Simulation summary

DLPNO-CCSD(T)/CBS//B3LYP-D4 plus ωB97M-V/SMD solvation gives the aqueous cleavage of the Si-O bond of Si(OH)F2-OSiH3 (a cluster model of SiO2) by water (no further explicit waters, etchant at 1 mol/L, associative path) (remark: this method missed its lab check) a free energy of the pre-reaction complex with respect to the isolated reactants at 25 °C of 4.1 kJ/mol, a Gibbs free energy of the first transition state (Si-O bond formation) relative to the separated reactants at 25 °C of 36.2 kJ/mol, a G(adduct intermediate) − G(separated reactants) at 25 °C of 35.5 kJ/mol, a G(TS2) − G(separated reactants) for Si–O bond breaking with H transfer at 25 °C of 131.5 kJ/mol and a product-complex free energy at 25 °C, referenced to the free reactants of 24.6 kJ/mol.